| Compound | Space group | Theory | Result |
|---|---|---|---|
| LaNi₂P₂ | #129 | r2SCAN | reflectance (450 nm) 45 %; reflectance (550 nm) 44 %; reflectance (633 nm) 48 %; reflectance (650 nm) 49 % |
| YbSnI₄ | #10 | r2SCAN+rVV10 | calculated band gap 0.6 eV |